LaCo2Ni3 (Pmma, orthorhombic) by r2SCAN meta-GGA → 3d orbital population per Ni atom (occupied states) 8.8, Ni 3d-band center vs. E_F (occupied states) -2.06 eV
Ti3PSe3 (I4132, cubic) by r2SCAN meta-GGA → formation energy per atom -1.3 eV/atom
C19H15BrN2O (P-1, triclinic) by r2SCAN+rVV10 → magnitude of the Br quadrupole coupling constant 554 MHz, Br NQR frequency ν_NQR (highest line) 277 MHz
CaMg6In2 (P4/mmm, tetragonal) by r2SCAN meta-GGA → formation energy per atom -0.2 eV/atom
LiBa2Pd4Bi3 (P-4m2, tetragonal) by r2SCAN+rVV10 → 6p orbital population per Bi atom (occupied states) 3.8, Bi 6p-band center vs. E_F (occupied states) -2.79 eV
LiBa2Si3 (Fddd) by HSE06 hybrid DFT → calculated band gap E_g 0.3 eV
defect stannite ZnGa2S4 by HSE06 hybrid DFT → calculated band gap E_g 3.1 eV
C15H14O3 (Pc) by r2SCAN+rVV10 → bulk modulus B 15 GPa
Sr3Pt7Ga2 (R-3m, rhombohedral) by r2SCAN meta-GGA → spectral width of the indefinite-permittivity range 0.00 eV, average interband ε₂ between 800 and 2500 nm 44
DyNi2B2C (I4/mmm, tetragonal) by r2SCAN meta-GGA → λ at the reflectance dip 510 nm, reflectivity at the dip 48 %
Li4MgRh3O8 (R-3m, rhombohedral) by r2SCAN meta-GGA → DOS(E_F) 0.070 per eV per atom
Na2SnGe2O6(OH)2 (P-1) by r2SCAN meta-GGA → stiffness coefficient c44 43.9 GPa, stiffness coefficient c55 28.8 GPa, stiffness coefficient c66 36.5 GPa, stiffness coefficient c14 3.7 GPa, stiffness coefficient c15 1.2 GPa, stiffness coefficient c16 10.8 GPa
Mn7Co (Im-3m, cubic) by r2SCAN meta-GGA → L* (CIELAB colour) 71, a* (CIELAB colour) 3, b* coordinate in CIELAB colour space 2, CIELAB chroma C* 4
YPt9Ga2 (P4/mmm, tetragonal) by r2SCAN meta-GGA → bulk modulus B 217 GPa
ScIrCl6 (C2) by r2SCAN+rVV10 → 3d orbital population per Sc atom (occupied states) 1.5, 5d orbital population per Ir atom (occupied states) 7.4, band center ε_5d − E_VBM of occupied Ir states -2.28 eV, 3p orbital population per Cl atom (occupied states) 5.3, band center ε_3p − E_VBM of occupied Cl states -3.23 eV
ScMg2 (I4/mmm, tetragonal) by r2SCAN meta-GGA → first-neighbor distance r(Mg–Mg) 3.15 Å, closest Sc–Mg contact distance 3.20 Å
Mn3P4 (C2/m, monoclinic) by r2SCAN meta-GGA → plasma energy ħω_p 2.78 eV, v_F,rms 3.60 ×10⁵ m/s, bulk resistivity × electron mean free path 24.3 ×10⁻¹⁶ Ω m², ω_p,min 2.19 eV, maximum plasma frequency 3.28 eV, resistivity–mean free path product along the best axis 16.9 ×10⁻¹⁶ Ω m²
Pd4Cu3Al2 (P-3m1, trigonal) by r2SCAN meta-GGA → reflectance at 450 nm 52 %, reflectance at 550 nm 61 %, reflectance at 633 nm 68 %, reflectance at 650 nm 70 %
Ra2AmSbO6 (R-3m, rhombohedral) by r2SCAN meta-GGA → density-of-states mass of conduction electrons 1.9 m0, effective density of states at the conduction band edge at 300 K 6.3e+19 per cm³, gap to the next-higher conduction band in the same spin channel 2.76 eV, energy distance to the bottom of the conduction band of opposite spin 1.72 eV, hole effective mass m_p* 2.8 m0, m_h* (DOS) 4.3 m0
NiNb2O6 (P321, trigonal) by r2SCAN+U → mean Ni Bader volume 8.5 Å³, mean Nb Bader volume 9.1 Å³, mean O Bader volume 12.1 Å³
Mn4FeRh5 (P4/mmm, tetragonal) by r2SCAN meta-GGA → mean Mn Bader volume 10.4 Å³, mean Fe Bader volume 10.2 Å³, mean Rh Bader volume 17.2 Å³
TiCl2 (Pc, monoclinic) by r2SCAN+U+rVV10 → formation energy per atom -1.8 eV/atom; vs observed: TiCl2 (P-3m1): formation enthalpy = -515.47 kJ/mol (single crystal, 298.15 K, reaction calorimetry)
Sb2S3 (P21/c) by r2SCAN + SOC → valence-band spin splitting Δ_v 0.00 meV, valence-band spin-splitting strength α_v 0.00 eV Å, conduction-band spin splitting Δ_c 0.00 meV, spin-splitting parameter α of the conduction band 0.00 eV Å
Cs2B12Br12 (R-3, rhombohedral) by r2SCAN+rVV10 → basal-plane hole effective mass 2.7 m0, hole effective mass along c 1.6 m0